Computed values

AsInLaN [No. 186] by HSE -> formation energy from the elements -0.94 eV per atom
CO2Sc3 [No. 164] by r²SCAN -> formation energy from the elements -2.48 eV per atom
AlCW2 [No. 187] by r²SCAN -> formation energy from the elements 0.01 eV per atom
Fe3Al3Si2 [P-1] by r²SCAN -> formation energy from the elements -0.24 eV per atom
La5Si2IF [C2/c] by r²SCAN -> formation energy from the elements -1.27 eV per atom
BaLaInTiO6 [R3] by r²SCAN -> formation energy from the elements -3.08 eV per atom
CaLu5O18Sc5Si [No. 8] by r2SCAN0 -> formation energy from the elements -3.73 eV per atom
Ca2Cs2HfO10Ta2 [No. 14] by r²SCAN -> formation energy from the elements -3.15 eV per atom
BiSSe [No. 36] by vdW-DF-cx -> formation energy from the elements -0.32 eV per atom
Co3Ga2Ge2 [No. 166] by r²SCAN -> formation energy from the elements -0.07 eV per atom
HRh8Sn32 [No. 3], no spin by r²SCAN -> formation energy from the elements -0.19 eV per atom
AgAs2Cd2Se6Tl [No. 121] by r2SCAN+rVV10 -> formation energy from the elements -0.37 eV per atom
MoO40PoTa7V7 [No. 8] by r2SCANh -> formation energy from the elements -2.66 eV per atom
B5Br3O6 [No. 167] by HSE -> formation energy from the elements -1.90 eV per atom
CuNbO3 [No. 161] by r²SCAN -> formation energy from the elements -2.10 eV per atom
MgHg4TeSe4 [I-4] by r2SCAN+rVV10 -> formation energy from the elements -0.44 eV per atom